Simulation summary

Compound  Space group  Method  Remark  Result
BaMnMoO6  P312  DFT-HSE06  -  ion-clamped dielectric constant 4.59; refractive index 2.14; optical anisotropy Δn 0.456; optical reflectivity at photon energies below Eg 0.132; electronic part of the polarisability (αel) 16.8 Å³ per formula unit
Ba2NdMoO6  P-1  DFT-HSE06  -  ion-clamped dielectric constant 4.58; refractive index 2.14; optical anisotropy Δn 0.032; optical reflectivity at photon energies below Eg 0.132; electronic part of the polarisability (αel) 20.4 Å³ per formula unit
Sr(BH4)2 (strontium borohydride)  Pbcn  DFT-r2SCAN  -  ion-clamped dielectric constant 2.60; refractive index 1.61; optical anisotropy Δn 0.043; optical reflectivity at photon energies below Eg 0.055; electronic part of the polarisability (αel) 9.24 Å³ per formula unit; wavenumber of the highest-lying longitudinal polar phonon 2450 cm⁻¹
Bi2WO4(TeO3)2  C2/c  r2SCAN and r2SCAN+rVV10  -  ion-clamped dielectric constant 5.33; ε_ionic 18.6; refractive index 2.31; optical anisotropy Δn 0.099; optical reflectivity at photon energies below Eg 0.157; electronic part of the polarisability (αel) 30.0 Å³ per formula unit
CsLi2Cl3  Pbcn  DFT-HSE06  -  ion-clamped dielectric constant 2.49; refractive index 1.58; optical anisotropy Δn 0.006; optical reflectivity at photon energies below Eg 0.050; electronic part of the polarisability (αel) 12.0 Å³ per formula unit
SrAgRhF6  P312  DFT-r2SCAN  has imaginary modes  ion-clamped dielectric constant 2.54; refractive index 1.59; optical anisotropy Δn 0.082; optical reflectivity at photon energies below Eg 0.052; electronic part of the polarisability (αel) 11.6 Å³ per formula unit; wavenumber of the highest-lying longitudinal polar phonon 553 cm⁻¹
C12H16K2N12O16Zn  C2/m  r2SCAN and r2SCAN+rVV10  -  ion-clamped dielectric constant 2.63; ε_ionic 2.34; refractive index 1.62; optical anisotropy Δn 0.284; optical reflectivity at photon energies below Eg 0.056; electronic part of the polarisability (αel) 46.9 Å³ per formula unit
ZnHf(SO4)3  R3c  DFT-HSE06  -  ion-clamped dielectric constant 2.48; refractive index 1.58; optical anisotropy Δn 0.014; optical reflectivity at photon energies below Eg 0.050; electronic part of the polarisability (αel) 19.6 Å³ per formula unit
Ba3Sn2O7  Cmmm  DFT-HSE06  -  ion-clamped dielectric constant 3.95; refractive index 1.99; optical anisotropy Δn 0.047; optical reflectivity at photon energies below Eg 0.109; electronic part of the polarisability (αel) 21.8 Å³ per formula unit
CuIn4AlSe8  P-42m  r2SCAN and r2SCAN+rVV10  -  ion-clamped dielectric constant 7.63; ε_ionic 3.58; refractive index 2.76; optical anisotropy Δn 0.026; optical reflectivity at photon energies below Eg 0.219; electronic part of the polarisability (αel) 61.8 Å³ per formula unit
BaBiO(AsO4)  P-1  DFT-r2SCAN  -  ion-clamped dielectric constant 3.57; ε_ionic 9.07; refractive index 1.89; optical anisotropy Δn 0.146; optical reflectivity at photon energies below Eg 0.095; electronic part of the polarisability (αel) 15.2 Å³ per formula unit
Ba2V4Te3O18  C2/c  DFT-r2SCAN  -  ion-clamped dielectric constant 4.00; ε_ionic 9.83; refractive index 2.00; optical anisotropy Δn 0.146; optical reflectivity at photon energies below Eg 0.111; electronic part of the polarisability (αel) 49.3 Å³ per formula unit
Tl9GdTe6  I4/m  r2SCAN+rVV10 and PBEsol  -  ion-clamped dielectric constant 20.0; ε_ionic 37.2; refractive index 4.47; optical anisotropy Δn 0.130; optical reflectivity at photon energies below Eg 0.402; electronic part of the polarisability (αel) 107 Å³ per formula unit
MgAl2GeN4  I-42m  DFT-r2SCAN  -  ion-clamped dielectric constant 4.49; ε_ionic 3.78; refractive index 2.12; optical anisotropy Δn 0.049; optical reflectivity at photon energies below Eg 0.129; electronic part of the polarisability (αel) 11.3 Å³ per formula unit
GaPO3Se  P1  DFT-HSE06  -  ion-clamped dielectric constant 3.11; refractive index 1.76; optical anisotropy Δn 0.273; optical reflectivity at photon energies below Eg 0.076; electronic part of the polarisability (αel) 10.5 Å³ per formula unit
Ti3Sn2O10  Cmm2  DFT-HSE06  -  ion-clamped dielectric constant 5.04; refractive index 2.25; optical anisotropy Δn 0.171; optical reflectivity at photon energies below Eg 0.147; electronic part of the polarisability (αel) 22.8 Å³ per formula unit